Task: estimate the r²SCAN result for rhombohedral Rb3La2AuO4 (#166).
Answer: theoretical smallest direct band-gap energy Eg,dir 1.81 eV

Task: estimate the r²SCAN+U result for monoclinic Zn2Mn3O5 (#8).
Answer: theoretical smallest direct band-gap energy Eg,dir 0.12 eV

Task: estimate the HSE06 result for orthorhombic DyBO3 (#40) (remark: 4f levels left out).
Answer: theoretical smallest direct band-gap energy Eg,dir 7.04 eV

Q: What does HSE06 give for Rb2SnBr5Cl (Cm)?
A: The theoretical smallest direct band-gap energy Eg,dir is 2.46 eV.

Q: What does r²SCAN+rVV10 give for tetragonal K4Li2Cd2S5 (#119)?
A: The theoretical smallest direct band-gap energy Eg,dir is 2.07 eV.

Q: What does HSE06 give for triclinic SbBr4Cl (#2)?
A: The theoretical smallest direct band-gap energy Eg,dir is 1.91 eV.

Q: What does r²SCAN give for trigonal Lu2O2Se (#164)?
A: The theoretical smallest direct band-gap energy Eg,dir is 2.59 eV.

Task: estimate the HSE06 result for monoclinic Sr2CoTeO6 (#14).
Answer: theoretical smallest direct band-gap energy Eg,dir 3.16 eV

Q: What does HSE06 give for AgNbF6 (R-3)?
A: The theoretical smallest direct band-gap energy Eg,dir is 4.53 eV.

Task: estimate the r²SCAN+D4 result for orthorhombic GeNCl (#59).
Answer: theoretical smallest direct band-gap energy Eg,dir 2.33 eV

Task: estimate the r²SCAN result for monoclinic HgWO4 (#15).
Answer: theoretical smallest direct band-gap energy Eg,dir 3.03 eV

Task: estimate the HSE06 result for orthorhombic Lu2Mg5S8 (#71).
Answer: theoretical smallest direct band-gap energy Eg,dir 3.20 eV